Calculated properties

Q: What does EAM (force field) give for Co3Pd2Ni3 in Pm (+2% biaxial strain in the (001) plane, other dimensions held)?
A: The energy relative to the unstrained cell is 10.84 meV/atom and the mean in-plane stress, positive in tension is 6.748 GPa.

Q: What does PBEsol give for ordered Si1.5Ge0.5C in P6_3mc, no. 186?
A: The formation energy is 0.2 eV per atom.